Computed values

At the HSE06 + SOC level, Hg0.25Mg0.75S/Hg0.3125Zn0.6875S, (001) orientation, at the in-plane lattice constant of GaAs shows an electron barrier from the first layer into the second of -0.315 eV, a hole barrier from the first layer into the second of -0.594 eV, a calculated first layer's gap of 2.880 eV and a calculated second layer's gap of 1.971 eV. According to r²SCAN+rVV10 with HSE06 band edges, PbFI on Bi2Te2Se (remark: this method failed a lab check: barrier for holes) has a hole barrier from the lower sheet into the upper of 1.356 eV. At the r²SCAN level, a Pt3Ni/amorphous Al2O3 gate stack (remark: a learned potential made the glass) shows a work function of the parted electrode of 5.268 eV and a unrelaxed work of separation of 1.393 J/m². According to r²SCAN, a HfIr/amorphous HfO2 gate stack (remark: a learned potential made the glass; this method failed a lab check: effective work function on HfO₂) has an effective work function of 3.795 eV. According to r²SCAN+rVV10 with HSE06 band edges, KAs(001) (P2_12_12_1) deposited on Sr4As2O(101) (I4/mmm) has a valence offset (film less substrate) of 0.27 eV and a conduction offset (film less substrate) of -0.13 eV. According to r²SCAN+rVV10 with HSE06 band edges, P-3m1 PtS2(0001) on Fd-3m Ge(111) has a valence offset (film less substrate) of -0.52 eV and a conduction offset (film less substrate) of 0.01 eV. At the r²SCAN+rVV10 level, the LaH2(111) (Fm-3m)/BN(0001) (P6_3/mmc) interface (remark: this method failed a lab check: work of separation) shows a work of separation of 0.34 J/m². At the r²SCAN+rVV10 level, the CaF2(110) (Fm-3m)/CaBr2(110) (Pnnm) interface shows a work of separation of 0.16 J/m², a shortest distance across of 2.98 Å and an interface dipole of -0.24 eV.